formula  symmetry  system  functional  result
TaWInC  P6̄m2  -  WC  D(E) averaged from about 0.2 eV below to about 0.2 eV above E_F 0.451 states/eV per atom
Ba₅Te₃SSe  Cm  +5.4% [001]/[010] shear strain  DFT (LDA)  calculated electronic band gap 1.4 eV
ordered In₀.₅Al₀.₅S  C2/c  same cell size and shape as InAlSe₂  HSE12  calculated E_g^dir 1.870 eV
W₂Ti₂S₇Se  P3m1  -  r2SCAN+D3(BJ)  formation enthalpy -1.2 eV per atom